Simulation summary

Crystal  Symmetry  Case  Method  Remark  (3-/2-) defect level above the top of the valence band [eV]
o-hafnium(IV) oxide  Pca2_1, No. 29  point defect Cu_Hf  G0W0 from r²SCAN + r²SCAN relaxation energies  less sure for a partly filled d or f shell; the host's gap may be too narrow; not converged with the cell's size; not checked against measurements  4.40